Simulation summary

crystal & case & theory & remark & segregation energy from a substitutional site in bulk Mo (negative if bound) [eV] \\
\hline
Ga located at the Σ7 (321)[$\bar{1}$11] symmetrical tilt grain boundary in body-centred cubic Mo & solute on the Mo site 2.0 Å away from the interface plane, boundary area of 0.93 nm² per solute atom & r2SCAN meta-GGA & this method missed its lab check & -0.26 \\